Simulation summary

According to HSE06+BSE, low quartz (SiO$_2$) has a binding energy E$_{bind}$ of the lowest momentum-direct exciton of 1.224 eV and a refractive index at 589 nm including excitonic effects of 1.600. In the lab, it shows an exciton binding energy of 0.6 eV (α-quartz, single crystal, approximate, absorption edge minus first exciton peak) and a refractive index of 1.553 (quartz, at 589.3 nm, 293 K).
At the HSE06+BSE level, β-Si$_3$N$_4$ (at 3 GPa) shows a binding energy E$_{bind}$ of the lowest momentum-direct exciton of 0.432 eV and a refractive index at 589 nm including excitonic effects of 2.048. When Si3N4 (β, P63/m) at ambient pressure is measured, the refractive index is 2.02 (single crystal, at 589 nm, in the basal plane, immersion). When Si3N4 (γ, spinel, Fd-3m) at ambient pressure is measured, the exciton binding energy is 0.65 eV (approximate).
At the HSE06+BSE level, Si3H12GaN in R3m shows a binding energy E$_{bind}$ of the lowest momentum-direct exciton of 1.250 eV, a first bright exciton energy E$_X$ of 4.785 eV and a refractive index at 589 nm including excitonic effects of 1.845.
According to HSE06+BSE, LaAsO$_4$ in I4$_1$/amd, #141 (remark: doubtful) has a binding energy E$_{bind}$ of the lowest momentum-direct exciton of 0.912 eV and a refractive index at 589 nm including excitonic effects of 1.827.
At the HSE06+BSE level, Li7TaO6 in R3 (-2.25% biaxial strain in the (11-20) plane, other dimensions held) shows a binding energy E$_{bind}$ of the lowest momentum-direct exciton of 1.859 eV, a first bright exciton energy E$_X$ of 4.815 eV and a refractive index at 589 nm including excitonic effects of 1.953.
According to HSE06+BSE, Cs1 F6 Na1 Se1 in P312 (-2% biaxial strain in the (0001) plane) has a binding energy E$_{bind}$ of the lowest momentum-direct exciton of 2.481 eV, a first bright exciton energy E$_X$ of 3.445 eV and a refractive index at 589 nm including excitonic effects of 1.635.
According to HSE06+BSE, ilmenite-type LiNbO3 in R-3 (+2% biaxial strain in the (11-20) plane, other dimensions held) has a binding energy E$_{bind}$ of the lowest momentum-direct exciton of 1.030 eV, a first bright exciton energy E$_X$ of 4.548 eV and a refractive index at 589 nm including excitonic effects of 2.181. In the lab, unstrained LiNbO3 (R3c) shows a refractive index of 2.272 (single crystal, at 700 nm).
According to HSE06+BSE, LuTaO$_4$ in C2/m, #12 (remark: doubtful) has a binding energy E$_{bind}$ of the lowest momentum-direct exciton of 0.782 eV, a first bright exciton energy E$_X$ of 5.069 eV and a refractive index at 589 nm including excitonic effects of 2.049.
At the HSE06+BSE level, SrGeF$_6$ in R$\bar{3}$m, #166 shows a binding energy E$_{bind}$ of the lowest momentum-direct exciton of 2.046 eV, a first bright exciton energy E$_X$ of 7.118 eV and a refractive index at 589 nm including excitonic effects of 1.534.
At the HSE06+BSE level, fluorite-type SrCl$_2$ shows a binding energy E$_{bind}$ of the lowest momentum-direct exciton of 0.753 eV and a refractive index at 589 nm including excitonic effects of 1.849. Experiment gives it a refractive index of 1.6.
According to HSE06+BSE, KAgCl2 in R-3m (on the lattice of KAuCl2) has a binding energy E$_{bind}$ of the lowest momentum-direct exciton of 2.442 eV, a first bright exciton energy E$_X$ of 4.190 eV and a refractive index at 589 nm including excitonic effects of 1.710.
At the HSE06+BSE level, BaSi$_6$N$_8$O in Imm2, #44 shows a binding energy E$_{bind}$ of the lowest momentum-direct exciton of 0.574 eV, a first bright exciton energy E$_X$ of 5.180 eV and a refractive index at 589 nm including excitonic effects of 2.105.
According to G0W0+BSE, ordered Zr$_{0.5}$Ti$_{0.5}$O$_2$ in C2, #5 has a binding energy E$_{bind}$ of the lowest momentum-direct exciton of 0.622 eV, a first bright exciton energy E$_X$ of 4.072 eV and a refractive index at 589 nm including excitonic effects of 2.296. As measured, Zr0.5Ti0.5O2 (Pbcn) has a refractive index of 2.2 (film, at 500 nm).
According to HSE06+BSE, Na$_2$H$_2$ClF$_3$ in Pm, #6 (+4.5% biaxial strain in the (001) plane) has a binding energy E$_{bind}$ of the lowest momentum-direct exciton of 1.621 eV, a first bright exciton energy E$_X$ of 4.649 eV and a refractive index at 589 nm including excitonic effects of 1.467.
At the HSE06+BSE level, Rb$_2$MnF$_4$ in I4/mmm, #139 (remark: not the ground state) shows a binding energy E$_{bind}$ of the lowest momentum-direct exciton of 1.760 eV and a refractive index at 589 nm including excitonic effects of 1.484.
According to HSE06+BSE, MgBeC$_4$ in Cmmm, #65 has a binding energy E$_{bind}$ of the lowest momentum-direct exciton of 0.357 eV and a refractive index at 589 nm including excitonic effects of 2.304.